{"compound": "NbCl5 adsorbed on α-cristobalite SiO2(101) with 4.9 single silanols per nm²", "system": "coverage 0.61 per nm², intact", "method": "r2SCAN+rVV10 in VASP", "remark": "this method missed its lab check", "Ead (negative values indicate attraction to the surface) [eV]": -1.09}
{"compound": "Zr(NMe2)4 adsorbed on fluorinated monoclinic HfO2(001), with 7.6 bridging F per nm²", "system": "coverage 0.95 per nm², intact", "method": "RPBE-D3//r2SCAN+rVV10", "remark": "not checked against measurements; one of several forms of this termination; the surface is metastable, as it has a lower form", "Ead (negative values indicate attraction to the surface) [eV]": -2.65}
{"compound": "SiH4 adsorbed on the hydroxylated anatase TiO2 (001) surface (4.7 terminal OH nm⁻²)", "system": "coverage 0.78 per nm², intact", "method": "ωB97M-V//r2SCAN+rVV10", "remark": "not checked against measurements; the real surface's reconstruction is left out", "Ead (negative values indicate attraction to the surface) [eV]": -0.29}
{"compound": "Al(CH3)3 on Al-terminated RuAl(100) with a preadsorbed CH3 density of 2.8 × 10¹⁴ cm⁻²", "system": "1.07 nm² cell", "method": "RPBE//rev-vdW-DF2", "remark": "the same calculation in rev-vdW-DF2 missed its lab check on clean surfaces", "adsorption energy, with more negative values meaning stronger binding [eV]": -0.40, "E_ads − E_ads(clean surface), positive if weaker [eV]": 0.15}
{"compound": "1,2,4-triazole adsorbed on Si(100)-(2×1), with one Cl on each dimer atom", "system": "coverage 0.85 per nm², intact", "method": "rev-vdW-DF2//r2SCAN+rVV10", "remark": "not checked against measurements", "Ead (negative values indicate attraction to the surface) [eV]": -0.24}
{"compound": "SiH4 on W(110) precovered with 0.5 ML O in threefold hollow sites, (2×1) cell", "system": "coverage 0.88 per nm², intact", "method": "r2SCAN+rVV10", "remark": "not checked against measurements; at best metastable, as a reacted form is lower in r2SCAN+rVV10", "Ead (negative values indicate attraction to the surface) [eV]": -0.40}
{"compound": "AlF adsorbed on the Mo(110) surface", "method": "rev-vdW-DF2", "remark": "this method missed its lab check", "adsorption energy, with more negative values meaning stronger binding [eV]": -2.54, "formation energy (reference species: Al(s), HF(g), H2(g)) [eV]": -2.48}
{"compound": "BuPO3H2 adsorbed on Ru(0001), with a quarter layer of O in hcp hollows (2×2)", "system": "coverage 0.57 per nm², intact", "method": "vdW-DF2", "remark": "not checked against measurements", "Ead (negative values indicate attraction to the surface) [eV]": -1.68}
{"compound": "SiH(NMe2)3 adsorbed on AlN(0001), with NH2 on three in four of the top Al atoms and NH3 on the rest", "system": "coverage 1.00 per nm², intact", "method": "rev-vdW-DF2//r2SCAN+rVV10", "remark": "not checked against measurements; the slab has an unscreened polarization field", "Ead (negative values indicate attraction to the surface) [eV]": -0.56}
{"compound": "Hf(OEt)4 adsorbed on hydroxylated α-Al2O3(0001), with 15.3 bridging OH per nm²", "system": "coverage 0.73 per nm², intact", "method": "HSE06-D3//r2SCAN+rVV10", "remark": "not checked against measurements; counts from the monomer, though the vapour can be largely dimers", "Ead (negative values indicate attraction to the surface) [eV]": -2.10}
{"compound": "SiHCl3 adsorbed on Rh(111)", "method": "RPBE//rev-vdW-DF2", "remark": "the same calculation in rev-vdW-DF2 missed its lab check; some starts fell apart, so it may be short-lived", "adsorption energy, with more negative values meaning stronger binding [eV]": 0.54, "energy of formation from HCl(g), SiH4(g) and H2(g) [eV]": -1.60}
{"compound": "1,3-dimethylimidazol-2-ylidene adsorbed on TiN(111), with a full layer of NH in the places of the next N", "system": "coverage 1.08 per nm², intact", "method": "rev-vdW-DF2", "remark": "not checked against measurements; an idealized termination", "Ead (negative values indicate attraction to the surface) [eV]": -0.56}